| compound | space group | functional | result |
|---|---|---|---|
| Y$_{3}$Se$_{2}$S | P$\bar{3}$m1, No. 164 | r2SCAN | orbital-resolved DOS at E$_{F}$ for Y 4d (eV⁻¹ per Y atom) 0.84; orbital-resolved DOS at E$_{F}$ for Se 4p (eV⁻¹ per Se atom) 0.083; orbital-resolved DOS at E$_{F}$ for S 3p (eV⁻¹ per S atom) 0.070 |
| V6MnFe | P4/mmm | r2SCAN | orbital-resolved DOS at E$_{F}$ for V 3d (eV⁻¹ per V atom) 0.75; orbital-resolved DOS at E$_{F}$ for Mn 3d (eV⁻¹ per Mn atom) 0.37; orbital-resolved DOS at E$_{F}$ for Fe 3d (eV⁻¹ per Fe atom) 0.42 |
| La2MgCoSn | P4/mmm | r2SCAN | orbital-resolved DOS at E$_{F}$ for La 5d (eV⁻¹ per La atom) 0.41; orbital-resolved DOS at E$_{F}$ for La 4f (eV⁻¹ per La atom) 0.078; orbital-resolved DOS at E$_{F}$ for Co 3d (eV⁻¹ per Co atom) 0.21; orbital-resolved DOS at E$_{F}$ for Sn 5s (eV⁻¹ per Sn atom) 0.017; orbital-resolved DOS at E$_{F}$ for Sn 5p (eV⁻¹ per Sn atom) 0.55 |
| Zn$_{4}$Cu$_{3}$Ca$_{2}$ | Fmmm, No. 69 | r2SCAN | orbital-resolved DOS at E$_{F}$ for Ca 3d (eV⁻¹ per Ca atom) 0.51; orbital-resolved DOS at E$_{F}$ for Cu 3d (eV⁻¹ per Cu atom) 0.088; orbital-resolved DOS at E$_{F}$ for Zn 3d (eV⁻¹ per Zn atom) 0.007 |
| Ga$_{2}$Rh | Pnma, No. 62 | r2SCAN | orbital-resolved DOS at E$_{F}$ for Rh 4d (eV⁻¹ per Rh atom) 0.23; orbital-resolved DOS at E$_{F}$ for Ga 4s (eV⁻¹ per Ga atom) 0.026; orbital-resolved DOS at E$_{F}$ for Ga 4p (eV⁻¹ per Ga atom) 0.12 |
| Au$_{4}$Ag | C2/m, No. 12 | r2SCAN | orbital-resolved DOS at E$_{F}$ for Ag 4d (eV⁻¹ per Ag atom) 0.045; orbital-resolved DOS at E$_{F}$ for Au 5d (eV⁻¹ per Au atom) 0.077 |
| GaZnAg$_{6}$Sr$_{2}$ | C2/m, No. 12 | r2SCAN | orbital-resolved DOS at E$_{F}$ for Sr 4d (eV⁻¹ per Sr atom) 0.59; orbital-resolved DOS at E$_{F}$ for Ag 4d (eV⁻¹ per Ag atom) 0.047; orbital-resolved DOS at E$_{F}$ for Zn 3d (eV⁻¹ per Zn atom) 0.006; orbital-resolved DOS at E$_{F}$ for Ga 4s (eV⁻¹ per Ga atom) 0.063; orbital-resolved DOS at E$_{F}$ for Ga 4p (eV⁻¹ per Ga atom) 0.81 |
| AlCu$_{2}$Ba | P6$_{3}$/mmc, No. 194 | r2SCAN | orbital-resolved DOS at E$_{F}$ for Ba 5d (eV⁻¹ per Ba atom) 0.68; orbital-resolved DOS at E$_{F}$ for Cu 3d (eV⁻¹ per Cu atom) 0.12; orbital-resolved DOS at E$_{F}$ for Al 3p (eV⁻¹ per Al atom) 0.71 |
| Au$_{3}$Ta | P4/mmm, No. 123 | r2SCAN | orbital-resolved DOS at E$_{F}$ for Ta 5d (eV⁻¹ per Ta atom) 1.12; orbital-resolved DOS at E$_{F}$ for Au 5d (eV⁻¹ per Au atom) 0.12 |
| TiMnP | Pnma | r2SCAN | orbital-resolved DOS at E$_{F}$ for Ti 3d (eV⁻¹ per Ti atom) 0.30; orbital-resolved DOS at E$_{F}$ for Mn 3d (eV⁻¹ per Mn atom) 0.27; orbital-resolved DOS at E$_{F}$ for P 3p (eV⁻¹ per P atom) 0.026 |
| Ni$_{3}$Ca$_{2}$Ba$_{2}$C$_{5}$ | C2/m, No. 12 | r2SCAN | orbital-resolved DOS at E$_{F}$ for Ba 5d (eV⁻¹ per Ba atom) 0.26; orbital-resolved DOS at E$_{F}$ for Ca 3d (eV⁻¹ per Ca atom) 0.12; orbital-resolved DOS at E$_{F}$ for Ni 3d (eV⁻¹ per Ni atom) 0.17; orbital-resolved DOS at E$_{F}$ for C 2p (eV⁻¹ per C atom) 0.078 |
| FeMnZr$_{2}$ | P4/mmm, No. 123 | r2SCAN | orbital-resolved DOS at E$_{F}$ for Zr 4d (eV⁻¹ per Zr atom) 0.85; orbital-resolved DOS at E$_{F}$ for Mn 3d (eV⁻¹ per Mn atom) 1.22; orbital-resolved DOS at E$_{F}$ for Fe 3d (eV⁻¹ per Fe atom) 0.82 |